DFT results

| compound | space group | functional | result |
|---|---|---|---|
| rhombohedral Ca$_{4}$Y$_{3}$ScTe$_{8}$ (calcium yttrium scandium telluride) | R$\bar{3}$m | r2SCAN+rVV10 | electron occupation of the 4d subshell per yttrium atom 2.2; electron occupation of the 3d subshell per scandium atom 1.9; normalized first moment of the occupied Sc 3d projected density of states about E$_{F}$ -2.49 eV; electron occupation of the 5s subshell per tellurium atom 1.7; normalized first moment of the occupied Te 5s projected density of states about E$_{F}$ -12.64 eV; electron occupation of the 5p subshell per tellurium atom 4.9 |
| orthorhombic RbCuPu$_{2}$Se$_{4}$ (rubidium copper plutonium selenide) | Cmcm | r2SCAN+rVV10 | electric field gradient V$_{zz}$ at Rb -1.46 ×10²¹ V/m²; η$_{Q}$(Rb) 0.30; magnitude of e²qQ/h at the Rb site 4.70 MHz; position of the highest-frequency peak in the rubidium NQR spectrum 2.39 MHz; electric field gradient V$_{zz}$ at Cu -2.02 ×10²¹ V/m²; η$_{Q}$(Cu) 0.97 |
| Pb(N3)Br | Pnma | r2SCAN shifted to the HSE06 gap | refractive index n$_{a}$ at 589 nm 2.27; b-axis refractive index at 589 nm 2.18; RI at 589 nm (along c) 2.75 |
| monoclinic intermetallic La$_{3}$Rh$_{2}$Cu$_{4}$ | C2/m | r²SCAN | interband ε$_{2}$ at 3 eV 14; interband ε$_{2}$ at 5 eV 5.8 |